First-principles data

When Zn3Au4Pd (I4/mmm) is calculated with r²SCAN, the principal EFG component Vzz at the Pd site is -4.70 ×10²¹ V/m², the EFG asymmetry parameter η at the Pd site is 0.00, the magnitude of e²qQ/h at the Pd site is 75.1 MHz and the highest NQR transition frequency for Pd is 22.5 MHz.

We ran r²SCAN on ZrNbP3O12 (R3c) and found that its principal EFG component Vzz at the Zr site is 3.88 ×10²¹ V/m², its EFG asymmetry parameter η at the Zr site is 0.00, its magnitude of e²qQ/h at the Zr site is 16.5 MHz, its highest NQR transition frequency for Zr is 4.96 MHz, its principal EFG component Vzz at the Nb site is 0.33 ×10²¹ V/m² and its EFG asymmetry parameter η at the Nb site is 0.00.